{"formula": "beryllium cadmium telluride (BeCd2Te3)", "sg": "P3m1, trigonal", "xc": "DFT-PBEsol", "remark": "doubtful", "mean electronic relative permittivity": 8.482, "long-wavelength refractive index (mean over directions)": 2.912}
{"formula": "intermetallic Au8Al", "sg": "I4/mmm, tetragonal", "xc": "DFT-PBEsol", "volume [Å³/atom]": 16.8}
{"formula": "MoWSiGe3", "sg": "Cm, monoclinic", "case": "uniaxially strained by +1% along [100]", "xc": "DFT-r2SCAN", "density of states within about 0.2 eV of the Fermi level [states/eV per atom]": 0.154, "energy relative to the unstrained cell [meV/atom]": 1.797, "uniaxial stress, positive in tension [GPa]": 3.811}
{"formula": "Cd2Zr2Zn", "sg": "I4/mmm", "case": "on the lattice of Mg2Zr2Zn", "xc": "DFT-r2SCAN", "resistivity from phonons at 300 K (in the basal plane) [μΩ cm]": 26.35, "resistivity from phonons at 300 K (along c) [μΩ cm]": 79.71, "electron-phonon coupling constant λ": 0.496, "electrons' mean free path at 300 K [nm]": 5.359}